r2SCAN meta-GGA run on MgZr2Sn [I4/mmm], (100) surface, 4.3 Å film finished: electron work function = 3.76 eV
r2SCAN meta-GGA run on HfPt2Si2 [I4/mmm], neutral Hf vacancy, 25-atom cell finished: average outward displacement of the defect's nearest neighbors = 0.016 Å, maximum host-atom displacement = 0.158 Å